Calculated properties

Calculations on Ba3Bi2CrO3 [P-6m2, no. 187] with DFT-r2SCAN yield a calculated density of 6.52 g/cm^3, a decomposition energy (negative if stable) of 105 meV atom⁻¹, a crystal binding energy relative to isolated atoms of 4.49 eV/atom and a DOS at the Fermi level of 0.41 per eV per atom.

With DFT-r2SCAN, we obtain for K2AgCuF6 [R3] (remark: the magnetic order is undecided) a largest local moment of 1.19 Bohr magnetons, a saturation magnetization of 0.15 T and a lowest energy among non-FM spin configurations, referenced to FM of 0.0 meV per magnetic atom.

With r2SCAN+rVV10, we obtain for PbAu2S2 [C2/c, no. 15] a calculated density of 9.17 g/cm^3, a decomposition energy (negative if stable) of 12 meV atom⁻¹ and a crystal binding energy relative to isolated atoms of 3.67 eV/atom.

With r2SCAN+rVV10, we obtain for Tl3TaTe4 [I-43m, no. 217] a formation energy per atom of -0.35 eV/atom.

With DFT-r2SCAN, we obtain for NaBaTiNbO6 [F-43m, no. 216] a calculated density of 5.27 g/cm^3, a decomposition energy (negative if stable) of 25 meV atom⁻¹ and a crystal binding energy relative to isolated atoms of 6.18 eV/atom.

Calculations on KFeO2 [Pna21] (transition: Néel) with DFT-r2SCAN yield an energy of the spin-disordered state relative to the magnetically ordered state of 219 meV per spin, a retention of local moment size upon spin disordering of 102 % and a P(spin-disordered) − P(spin-ordered) of 1.5 GPa.

Calculations on FeHfTe [F-43m, no. 216] with DFT-PBE yield a magnetic moment per atom of 0.00 Bohr magnetons per atom.

Calculations on Y5Co2C8Cl2 [Pm] with DFT-PBE yield a formation energy per atom of -0.63 eV/atom.

With r2SCANh, we obtain for LuF3 [Cmcm, no. 63] a theoretical bandgap of 9.79 eV.

With r2SCAN+U, we obtain for VMoF6 [R-3, no. 148] a calculated density of 4.10 g/cm^3 and a decomposition energy (negative if stable) of -4 meV atom⁻¹.

Calculations on CsNaZrF6 [F-43m, no. 216] with DFT-r2SCAN yield a formation energy per atom of -3.64 eV/atom.

Calculations on Ca2TiGeO6 [R-3, no. 148] with DFT-HSE06 yield a cell volume per atom of 10.7 Å^3/atom.

Calculations on Sr2SbI [I41/amd] with r2SCAN+rVV10 yield a theoretical bandgap of 1.20 eV.

Calculations on ordered LiBr0.25Cl0.75 [Pm-3m, no. 221] with DFT-r2SCAN yield a calculated density of 2.51 g/cm^3, a decomposition energy (negative if stable) of 14 meV atom⁻¹ and a crystal binding energy relative to isolated atoms of 3.42 eV/atom.

With DFT-r2SCAN, we obtain for Cs2InAlH6 [C2/m, no. 12] a magnetic moment per atom of 0.00 Bohr magnetons per atom.

With DFT-HSE06, we obtain for chalcopyrite In0.5Al0.5As a theoretical E_g (direct) of 1.58 eV.